Calculated properties

TASK gives the (100) surface of Na5HCl4 in I4/mmm (3.9 Å film) (remark: doubtful: the result may have an error that comes from the set-up or the analysis) a theoretical smallest direct gap of 5.852 eV. PBEsol predicts that monoclinic Mg₂Si₃O₈ in No. 12 has a theoretical smallest direct gap of 5.699 eV. HSEsol predicts that monoclinic Sr₅S₄Se in No. 12 has a theoretical smallest direct gap of 3.582 eV and a hole mass (harmonic mean over directions) of 0.571 m_e. HSE06 predicts that the monoclinic AuAlS₂ (010) surface in No. 13 (3.5-Å-thick slab) has a theoretical smallest direct gap of 2.892 eV. HSEsol predicts that the orthorhombic CdHg₄Se₃Te₂ (100) surface in No. 44 (8.9-Å-thick slab) has a theoretical smallest direct gap of 1.219 eV. HSE06 gives tetragonal MgZn₂Te₃ in No. 119 a theoretical smallest direct gap of 2.383 eV. HSE06 predicts that the trigonal KNaCd₂Sb₂ (112̄0) surface in No. 164 (7.2-Å-thick slab) has a theoretical smallest direct gap of 0.567 eV. PBEsol predicts that the trigonal In₂Ga₄As₃Sb₃ (101̄0) surface in No. 157 (19.1-Å-thick slab) has a theoretical smallest direct gap of 0.272 eV. HSEsol predicts that a 2D slab of triclinic ReSTe in No. 2 (number of layers: 1) has a theoretical smallest direct gap of 1.665 eV. HSE06 gives the trigonal Ga₂PSb (112̄0) surface in No. 156 (6.1-Å-thick slab) a theoretical smallest direct gap of 1.186 eV. HSE06 gives the monoclinic K₂PbSeTe (010) surface in No. 11 (6.8-Å-thick slab) a theoretical smallest direct gap of 2.548 eV. HSE12s predicts that orthorhombic MgB₄ in No. 62 has a theoretical smallest direct gap of 1.052 eV. PBEsol predicts that the (001) surface of Y2Te3 in Fddd (6.4 Å film) has a theoretical smallest direct gap of 0.942 eV. HISS gives the orthorhombic Ag₂SnTe₃ (010) surface in No. 43 (6.8-Å-thick slab) (remark: doubtful: the gap is so narrow that the bands may be crossed or inverted) a theoretical smallest direct gap of 0.787 eV. HSE06 predicts that the rhombohedral CsIF₆ (112̄0) surface in No. 148 (12.2-Å-thick slab) has a theoretical smallest direct gap of 5.451 eV. r²SCAN+SOC gives NaLuSe2 in R-3m a theoretical smallest direct gap of 3.296 eV. PBEsol gives the (001) surface of GaMoO4F in P4/nmm (8.0 Å film) a theoretical smallest direct gap of 3.056 eV. HSE06 predicts that the orthorhombic In₃P₂Sb (110) surface in No. 36 (12.7-Å-thick slab) has a theoretical smallest direct gap of 1.593 eV. HSE06 predicts that tetragonal Cs₂AuH₅ in No. 107 has a theoretical smallest direct gap of 2.327 eV. HSE06 predicts that the orthorhombic KPdH (100) surface in No. 63 (10.9-Å-thick slab) has a theoretical smallest direct gap of 1.673 eV. r²SCAN+D4 predicts that a 2D slab of monoclinic UB₂O₆ in No. 5 (number of layers: 1) has a theoretical smallest direct gap of 2.925 eV. HISS gives the (100) surface of RbSrCl3 in Pnma (7.9 Å film) a theoretical smallest direct gap of 6.486 eV. HSE06 predicts that the (11-20) surface of CsNaPH in P3m1 (10.2 Å film) has a theoretical smallest direct gap of 1.650 eV. HSE06 predicts that the monoclinic TaNbP₂ (010) surface in No. 7 (9.4-Å-thick slab) has a theoretical smallest direct gap of 0.418 eV.